{"compound": "tetragonal samarium oxybromide", "space_group": "P4/nmm, #129", "method": "r²SCAN", "bulk modulus [GPa]": 31}
{"compound": "LuF3", "space_group": "Pnma", "system": "(121) surface", "method": "r²SCAN", "surface energy [J/m2]": 0.8}
{"compound": "Cs2CrO4", "space_group": "Pnma", "system": "(010) surface, no spin", "method": "r2SCAN+U", "surface energy [J/m2]": 0.2}
{"compound": "rhombohedral ordered BSe₀.₅S₀.₅", "space_group": "R3m, #160", "method": "HSE06+D3", "net moment [μB/atom]": 0.0}